First-principles data

- cubic CaRuO$_3$: hybrid DFT (HSE06) max. atomic spin moment m$_s$ 1.395 μ_B
- ZrSe$_2$, nanosheet: hybrid DFT (HSE06) ionization energy 5.99 eV
- VMoSe$_2$Te$_2$, nanosheet: DFT (r2SCAN) (remark: doubtful) workfunction 4.98 eV
- tetragonal Rb$_2$K$_4$Mn$_2$O$_5$ (P4$_2$/mnm): DFT (r2SCAN) magnetization M 0.00 μB/atom
- trigonal PbGe$_2$Te$_3$ (P-3m1): DFT-PBE V/N 29.8 Å³/atom
- In4YSc3N8 (P3m1): DFT-PBEsol V/N 15.2 Å³/atom
- orthorhombic NbW$_2$HfSe$_8$ (Pmm2): MS2 (remark: doubtful: it includes the strain energy of another functional's geometry) formation energy -0.74 eV per atom
- HfTi2V3N6 (C2/m), -1% uniaxial strain along [001]: DFT-PBEsol V/N 9.2 Å³/atom
- cubic In$_2$NiAg (F-43m): DFT-PBEsol lowest optical phonon frequency at Γ (imaginary shown as negative) 59.40 1/cm
- tetragonal MoCoZn$_2$ (P4/mmm), [001], [110] shear strain component = +2.25%: DFT-PBE electronic density of states near the Fermi level (within about 0.2 eV) 1.092 states/eV per atom, Fermi velocity averaged over the Fermi surface 2.583 10⁵ m/s, DOS spin polarization near E$_F$ -57.35 %, max. atomic spin moment m$_s$ 1.605 μ_B, strain energy per atom 1.962 meV per atom, shearing stress (τ) 2.079 GPa
- hexagonal ordered Si$_{0.5}$Ge$_{0.5}$ (P6$_3$mc), -4.5% biaxial strain parallel to (0001), zero out-of-plane strain: PET-OMat-S (machine-learned potential) lowest optical phonon frequency at Γ (imaginary shown as negative) 51.07 1/cm
- orthorhombic Li$_4$TiO$_4$ (Cmcm): DFT-PBEsol V/N 9.9 Å³/atom
- hexagonal ScGaO$_3$ (P6$_3$/mmc), +2.4% biaxial strain parallel to (11-20): rev-vdW-DF2 computed energy gap 2.67 eV
- NaNiMn3O8 (Cm): PBE+U max. atomic spin moment m$_s$ 3.300 μ_B
- monoclinic Mg$_2$Cd$_3$SeTe$_4$ (Cm): PBE0@PBE computed energy gap 2.49 eV
- CoNiCu (I4mm): SCAN magnetization M 0.81 μB/atom
- orthorhombic MoCo$_2$B$_4$ (Immm), -2% strain applied along the [001] axis: DFT-PBE electronic density of states near the Fermi level (within about 0.2 eV) 0.271 states/eV per atom, strain energy per atom 5.670 meV per atom, longitudinal stress in uniaxial tension (+) or compression (−) -11.13 GPa
- trigonal CuGaSSe (P3m1): DFT-PBE V/N 21.6 Å³/atom
- trigonal Se, -3.6% biaxial strain parallel to (10-10): PBE+D3(BJ) lowest optical phonon frequency at Γ (imaginary shown as negative) 131.5 1/cm
- MgZn5O6 (Cm): MACE-MPA-0 (machine-learned potential) lowest optical phonon frequency at Γ (imaginary shown as negative) 79.31 1/cm
- tetragonal EuCo$_4$Sn$_6$ (I-42m): PBE+U V/N 19.7 Å³/atom
- monoclinic Bi$_4$AsO$_4$Br (C2/m), under an applied pressure of 2 GPa: PBEsol0 computed energy gap 0.98 eV
- monoclinic K$_2$CoI$_4$ (P2$_1$/m), +0.8% biaxial strain parallel to (001): DFT-PBEsol (remark: doubtful) direction-averaged hole mass m$_h$ (harmonic mean) 2.937 m₀
- hexagonal KSrCO$_3$F (P-6m2), +1% biaxial strain parallel to (0001): PET-OMat-S+D3(BJ) (machine-learned potential) strain energy per atom 1.205 meV per atom, half-trace of the in-plane stress tensor (compression negative) 1.151 GPa